| Compound | Case | Method | Result |
|---|---|---|---|
| neutral Pb atom interacting with a neutral Bi atom in vacuum | in the lowest electronic state located | scalar-relativistic r²SCAN | energy of the next electron configuration found above the lowest at 2.6 Å separation 0.22 eV |
| neutral N atom interacting with a neutral Mo atom in vacuum | in the lowest electronic state located | scalar-relativistic r²SCAN | energy of the next electron configuration found above the lowest at 0.15 Å separation 0.62 eV; energy of the next electron configuration found above the lowest at 0.7 Å separation 0.11 eV; energy of the next electron configuration found above the lowest at 0.8 Å separation 0.56 eV; energy of the next electron configuration found above the lowest at 0.9 Å separation 0.10 eV; energy of the next electron configuration found above the lowest at 1 Å separation 0.56 eV; energy of the next electron configuration found above the lowest at 1.1 Å separation 0.93 eV |
| neutral S atom interacting with a neutral K atom in vacuum | in the lowest electronic state located | scalar-relativistic r²SCAN | energy of the next electron configuration found above the lowest at 0.45 Å separation 1 eV; energy of the next electron configuration found above the lowest at 0.7 Å separation 0.82 eV; energy of the next electron configuration found above the lowest at 0.8 Å separation 0.19 eV; energy of the next electron configuration found above the lowest at 0.9 Å separation 0.87 eV; energy of the next electron configuration found above the lowest at 1 Å separation 0.10 eV; energy of the next electron configuration found above the lowest at 1.1 Å separation 0.74 eV |
| an isolated pair of neutral N and In atoms | lowest electronic state found | scalar-relativistic r²SCAN | energy of the next electron configuration found above the lowest at 1.5 Å separation 0.62 eV; energy of the next electron configuration found above the lowest at 1.6 Å separation 0.01 eV; energy of the next electron configuration found above the lowest at 1.8 Å separation 0.77 eV; energy of the next electron configuration found above the lowest at 2 Å separation 0.16 eV |
| neutral Ca atom interacting with a neutral Rb atom in vacuum | in the lowest electronic state located | scalar-relativistic r²SCAN | energy of the next electron configuration found above the lowest at 1.8 Å separation 0.12 eV; energy of the next electron configuration found above the lowest at 2 Å separation 0.21 eV; energy of the next electron configuration found above the lowest at 2.2 Å separation 0.41 eV; energy of the next electron configuration found above the lowest at 2.4 Å separation 0.48 eV; energy of the next electron configuration found above the lowest at 2.6 Å separation 0.47 eV; energy of the next electron configuration found above the lowest at 2.8 Å separation 0.39 eV |
| neutral O atom interacting with a neutral Mg atom in vacuum | in the lowest electronic state located | scalar-relativistic r²SCAN | energy of the next electron configuration found above the lowest at 0.07 Å separation 0.33 eV; energy of the next electron configuration found above the lowest at 0.1 Å separation 0.68 eV; energy of the next electron configuration found above the lowest at 0.125 Å separation 0.47 eV; energy of the next electron configuration found above the lowest at 1 Å separation 0.82 eV; energy of the next electron configuration found above the lowest at 1.1 Å separation 0.57 eV; energy of the next electron configuration found above the lowest at 1.2 Å separation 0.67 eV |
| neutral Cu atom interacting with a neutral Ir atom in vacuum | in the lowest electronic state located | scalar-relativistic r²SCAN | energy of the next electron configuration found above the lowest at 0.6 Å separation 0.79 eV; energy of the next electron configuration found above the lowest at 0.7 Å separation 0.48 eV; energy of the next electron configuration found above the lowest at 0.8 Å separation 0.38 eV; energy of the next electron configuration found above the lowest at 0.9 Å separation 0.34 eV; energy of the next electron configuration found above the lowest at 1 Å separation 0.37 eV; energy of the next electron configuration found above the lowest at 1.1 Å separation 0.45 eV |
| neutral Ni atom interacting with a neutral Y atom in vacuum | in the lowest electronic state located | scalar-relativistic r²SCAN | energy of the next electron configuration found above the lowest at 0.9 Å separation 0.43 eV; energy of the next electron configuration found above the lowest at 1 Å separation 0.43 eV; energy of the next electron configuration found above the lowest at 1.1 Å separation 0.39 eV; energy of the next electron configuration found above the lowest at 1.2 Å separation 0.32 eV; energy of the next electron configuration found above the lowest at 1.3 Å separation 0.22 eV; energy of the next electron configuration found above the lowest at 1.4 Å separation 0.10 eV |
| neutral Mn atom interacting with a neutral In atom in vacuum | in the lowest electronic state located | scalar-relativistic r²SCAN | energy of the next electron configuration found above the lowest at 0.3 Å separation 0.46 eV; energy of the next electron configuration found above the lowest at 0.45 Å separation 0.67 eV; energy of the next electron configuration found above the lowest at 0.5 Å separation 0.41 eV; energy of the next electron configuration found above the lowest at 0.6 Å separation 0.28 eV; energy of the next electron configuration found above the lowest at 0.7 Å separation 0.60 eV; energy of the next electron configuration found above the lowest at 0.8 Å separation 0.72 eV |
| neutral K atom interacting with a neutral Fe atom in vacuum | in the lowest electronic state located | scalar-relativistic r²SCAN | energy of the next electron configuration found above the lowest at 1.2 Å separation 0.81 eV; energy of the next electron configuration found above the lowest at 1.5 Å separation 0.55 eV; energy of the next electron configuration found above the lowest at 1.6 Å separation 0.13 eV; energy of the next electron configuration found above the lowest at 1.8 Å separation 0.22 eV; energy of the next electron configuration found above the lowest at 2 Å separation 0.23 eV; energy of the next electron configuration found above the lowest at 2.2 Å separation 0.17 eV |
| neutral Ge atom interacting with a neutral Ta atom in vacuum | in the lowest electronic state located | scalar-relativistic r²SCAN | energy of the next electron configuration found above the lowest at 0.6 Å separation 0.35 eV; energy of the next electron configuration found above the lowest at 0.9 Å separation 0.50 eV; energy of the next electron configuration found above the lowest at 1 Å separation 0.32 eV; energy of the next electron configuration found above the lowest at 1.3 Å separation 0.92 eV; energy of the next electron configuration found above the lowest at 1.4 Å separation 0.37 eV; energy of the next electron configuration found above the lowest at 1.5 Å separation 0.28 eV |
| neutral Tc atom interacting with a neutral Sb atom in vacuum | in the lowest electronic state located | scalar-relativistic r²SCAN | energy of the next electron configuration found above the lowest at 2.4 Å separation 0.29 eV |
| neutral Co atom interacting with a neutral Sn atom in vacuum | in the lowest electronic state located | scalar-relativistic r²SCAN | energy of the next electron configuration found above the lowest at 1.1 Å separation 0.84 eV; energy of the next electron configuration found above the lowest at 1.2 Å separation 0.18 eV; energy of the next electron configuration found above the lowest at 1.3 Å separation 0.17 eV; energy of the next electron configuration found above the lowest at 1.4 Å separation 0.38 eV; energy of the next electron configuration found above the lowest at 1.5 Å separation 0.20 eV; energy of the next electron configuration found above the lowest at 1.6 Å separation 0.19 eV |
| neutral Sn atom interacting with a neutral Lu atom in vacuum | in the lowest electronic state located | scalar-relativistic r²SCAN | energy of the next electron configuration found above the lowest at 0.9 Å separation 0.67 eV; energy of the next electron configuration found above the lowest at 1 Å separation 0.28 eV; energy of the next electron configuration found above the lowest at 1.1 Å separation 0.12 eV; energy of the next electron configuration found above the lowest at 1.2 Å separation 0.19 eV; energy of the next electron configuration found above the lowest at 1.3 Å separation 0.23 eV; energy of the next electron configuration found above the lowest at 1.4 Å separation 0.73 eV |
| neutral H atom interacting with a neutral V atom in vacuum | in the lowest electronic state located | scalar-relativistic r²SCAN | energy of the next electron configuration found above the lowest at 1 Å separation 0.73 eV; energy of the next electron configuration found above the lowest at 1.1 Å separation 0.60 eV; energy of the next electron configuration found above the lowest at 1.2 Å separation 0.50 eV; energy of the next electron configuration found above the lowest at 1.3 Å separation 0.42 eV |
| neutral Sb atom interacting with a neutral Pt atom in vacuum | in the lowest electronic state located | scalar-relativistic r²SCAN | energy of the next electron configuration found above the lowest at 2.2 Å separation 0.92 eV |
| neutral Be atom interacting with a neutral S atom in vacuum | in the lowest electronic state located | scalar-relativistic r²SCAN | energy of the next electron configuration found above the lowest at 0.07 Å separation 0.10 eV; energy of the next electron configuration found above the lowest at 0.1 Å separation 0.53 eV |
| neutral Zn atom interacting with a neutral Y atom in vacuum | in the lowest electronic state located | scalar-relativistic r²SCAN | energy of the next electron configuration found above the lowest at 1.3 Å separation 0.02 eV; energy of the next electron configuration found above the lowest at 1.4 Å separation 0.01 eV; energy of the next electron configuration found above the lowest at 1.5 Å separation 0.08 eV; energy of the next electron configuration found above the lowest at 1.6 Å separation 0.22 eV; energy of the next electron configuration found above the lowest at 1.8 Å separation 0.57 eV; energy of the next electron configuration found above the lowest at 2 Å separation 0.78 eV |
| neutral Al atom interacting with a neutral Mo atom in vacuum | in the lowest electronic state located | scalar-relativistic r²SCAN | energy of the next electron configuration found above the lowest at 0.2 Å separation 0.51 eV; energy of the next electron configuration found above the lowest at 0.25 Å separation 0.63 eV; energy of the next electron configuration found above the lowest at 0.3 Å separation 0.83 eV; energy of the next electron configuration found above the lowest at 0.6 Å separation 0.55 eV; energy of the next electron configuration found above the lowest at 0.7 Å separation 0.45 eV; energy of the next electron configuration found above the lowest at 0.8 Å separation 0.39 eV |
| neutral Cu atom interacting with a neutral Ru atom in vacuum | in the lowest electronic state located | scalar-relativistic r²SCAN | energy of the next electron configuration found above the lowest at 0.6 Å separation 0.19 eV; energy of the next electron configuration found above the lowest at 0.7 Å separation 0.18 eV; energy of the next electron configuration found above the lowest at 0.8 Å separation 0.12 eV; energy of the next electron configuration found above the lowest at 0.9 Å separation 0.14 eV; energy of the next electron configuration found above the lowest at 1 Å separation 0.30 eV; energy of the next electron configuration found above the lowest at 1.1 Å separation 0.51 eV |
| neutral As atom interacting with a neutral Rb atom in vacuum | in the lowest electronic state located | scalar-relativistic r²SCAN | energy of the next electron configuration found above the lowest at 2.8 Å separation 0.02 eV |
| single gas-phase pair of neutral Os atoms | in the lowest electronic state located | scalar-relativistic r²SCAN | energy of the next electron configuration found above the lowest at 1.6 Å separation 0.33 eV; energy of the next electron configuration found above the lowest at 1.8 Å separation 0.22 eV; energy of the next electron configuration found above the lowest at 2 Å separation 0.30 eV |
| neutral Mg atom interacting with a neutral Lu atom in vacuum | in the lowest electronic state located | scalar-relativistic r²SCAN | energy of the next electron configuration found above the lowest at 0.3 Å separation 0.64 eV; energy of the next electron configuration found above the lowest at 0.35 Å separation 0.56 eV; energy of the next electron configuration found above the lowest at 0.4 Å separation 0.37 eV; energy of the next electron configuration found above the lowest at 0.45 Å separation 0.23 eV; energy of the next electron configuration found above the lowest at 0.5 Å separation 0.13 eV; energy of the next electron configuration found above the lowest at 0.6 Å separation 0.51 eV |
| neutral Sb atom interacting with a neutral Tl atom in vacuum | in the lowest electronic state located | scalar-relativistic r²SCAN | energy of the next electron configuration found above the lowest at 2 Å separation 0.47 eV; energy of the next electron configuration found above the lowest at 2.2 Å separation 0.14 eV; energy of the next electron configuration found above the lowest at 2.4 Å separation 0.56 eV; energy of the next electron configuration found above the lowest at 2.6 Å separation 0.13 eV |
| neutral K atom interacting with a neutral Sr atom in vacuum | in the lowest electronic state located | scalar-relativistic r²SCAN | energy of the next electron configuration found above the lowest at 1.5 Å separation 0.09 eV; energy of the next electron configuration found above the lowest at 1.6 Å separation 0.01 eV; energy of the next electron configuration found above the lowest at 1.8 Å separation 0.10 eV; energy of the next electron configuration found above the lowest at 2 Å separation 0.20 eV; energy of the next electron configuration found above the lowest at 2.2 Å separation 0.33 eV; energy of the next electron configuration found above the lowest at 2.4 Å separation 0.38 eV |
| neutral Ar atom interacting with a neutral Zn atom in vacuum | in the lowest electronic state located | scalar-relativistic r²SCAN | energy of the next electron configuration found above the lowest at 0.35 Å separation 0.68 eV; energy of the next electron configuration found above the lowest at 0.4 Å separation 0.30 eV; energy of the next electron configuration found above the lowest at 0.6 Å separation 0.54 eV |
| neutral Rh atom interacting with a neutral Hf atom in vacuum | in the lowest electronic state located | scalar-relativistic r²SCAN | energy of the next electron configuration found above the lowest at 0.9 Å separation 0.05 eV; energy of the next electron configuration found above the lowest at 1 Å separation 0.30 eV; energy of the next electron configuration found above the lowest at 1.1 Å separation 0.33 eV; energy of the next electron configuration found above the lowest at 1.2 Å separation 0.15 eV; energy of the next electron configuration found above the lowest at 1.3 Å separation 0.07 eV; energy of the next electron configuration found above the lowest at 1.4 Å separation 0.31 eV |
| an isolated pair of neutral Sc and Pt atoms | lowest electronic state found | scalar-relativistic r²SCAN | energy of the next electron configuration found above the lowest at 0.3 Å separation 0.71 eV; energy of the next electron configuration found above the lowest at 0.35 Å separation 0.02 eV; energy of the next electron configuration found above the lowest at 0.5 Å separation 0.21 eV; energy of the next electron configuration found above the lowest at 0.6 Å separation 0.13 eV; energy of the next electron configuration found above the lowest at 1 Å separation 1 eV; energy of the next electron configuration found above the lowest at 1.1 Å separation 0.81 eV |
| neutral Zr atom interacting with a neutral Sb atom in vacuum | in the lowest electronic state located | scalar-relativistic r²SCAN | energy of the next electron configuration found above the lowest at 2 Å separation 0.15 eV; energy of the next electron configuration found above the lowest at 2.2 Å separation 0.28 eV; energy of the next electron configuration found above the lowest at 2.4 Å separation 0.17 eV |
| an isolated pair of neutral Tc atoms | lowest electronic state found | scalar-relativistic r²SCAN | energy of the next electron configuration found above the lowest at 0.4 Å separation 0.15 eV; energy of the next electron configuration found above the lowest at 0.45 Å separation 0.29 eV; energy of the next electron configuration found above the lowest at 0.5 Å separation 0.22 eV; energy of the next electron configuration found above the lowest at 0.6 Å separation 0.22 eV; energy of the next electron configuration found above the lowest at 0.7 Å separation 0.18 eV; energy of the next electron configuration found above the lowest at 0.8 Å separation 0.69 eV |
| an isolated pair of neutral Pt and Au atoms | lowest electronic state found | scalar-relativistic r²SCAN | energy of the next electron configuration found above the lowest at 2.2 Å separation 0.01 eV; energy of the next electron configuration found above the lowest at 2.4 Å separation 0.03 eV |
| an isolated pair of neutral Mg and La atoms | lowest electronic state found | scalar-relativistic r²SCAN | energy of the next electron configuration found above the lowest at 2.2 Å separation 0.01 eV; energy of the next electron configuration found above the lowest at 2.4 Å separation 0.10 eV; energy of the next electron configuration found above the lowest at 2.6 Å separation 0.19 eV; energy of the next electron configuration found above the lowest at 2.8 Å separation 0.29 eV |